* Co2Hf3Si4 in C2/m: OFR2 density of states N(E) averaged over approximately E_F ± 0.4 eV 0.554 states/eV per atom
* alpha-Sn in Fd-3m, substitutional Na dopant, sublattice concentration 1/32: r2SCAN substitutional energy 1.70 eV
* Sr2ZnNSb in P21/m, neutral Sb-on-Zn antisite, 30-atom cell, from the pure elements: r2SCAN+D3(BJ) (remark: doubtful: it includes the strain energy of another functional's geometry) formation energy E_f 1.62 eV
* MoCo3 in Pmmn, (100) surface, 4.0 Å film: optB88-vdW (remark: doubtful: it includes the strain energy of another functional's geometry) surface formation energy 2.79 J/m²
* Sc₅GeS₅ in C2/m, Se substitutional on S (site 2 of 3), sublattice concentration 1/20: PBEsol substitutional energy 0.56 eV
* Zr₃Sc₃Sn₂ in Fmmm: rMS-RPBEl E_form -0.41 eV atom⁻¹
* Ti6WIr5 in Cmmm, (010) surface, 6.4 Å film: HSE06 work function 4.57 eV
* Bi2Sb2Se3Te3, I substituting for Se (3-fold site) in a sheet, 1 in 6: r2SCAN calculated max. energy gap near E_F 0.587 eV, calculated E_gap (HOMO-LUMO) 0.000 eV
* BaVRuO6 in P312, (11-20) surface, 7.7 Å film: PBEsol (remark: not the ground state) surface formation energy 0.30 J/m²
* chalcopyrite CuInS2 in I-42d, Ge substituting for S, 1 in 16: HISS calculated max. energy gap near E_F 0.582 eV, calculated E_gap (HOMO-LUMO) 0.582 eV; vs measured: undoped CuInS2 (I-42d): band gap = 1.55 eV (bulk)
* In₂BP₃ in I-4m2, Fe substitutional on In, sublattice concentration 1/10: mBEEF (remark: doubtful: it includes the strain energy of another functional's geometry) substitutional energy 0.28 eV
* MoPd₇Rh in Fmm2: r2SCAN-L (remark: doubtful: it includes the strain energy of another functional's geometry) mixing enthalpy with respect to I4/mmm MoPd₈ and I4/mmm MoRh₈ 11.79 meV/atom
* Sc₂Rh₄ZnSn in R-3m, Li substitutional on Zn, sublattice concentration 1/4: MACE-MPA-0 (machine-learned potential) substitutional energy 0.63 eV
* chalcopyrite CdSiAs₂: r2SCAN lattice parameter a 5.922 Å, lattice parameter c 10.92 Å; vs measured: a = 5.884, c = 10.882 Å (chalcopyrite, 298 K)
* Ba₂MgBiO₆ in Fm-3m, Cd substitutional on Mg, sublattice concentration 1/4: optB88-vdW density of states N(E) averaged over approximately E_F ± 0.4 eV 0.774 states/eV per atom
* Hf₃GeO₈ in P2/m, neutral Hf vacancy (site 1 of 2), 24-atom simulation cell: LDA total spin magnetic moment of the cell 4 μB, largest local magnetic moment (spin contribution) 0.852 μB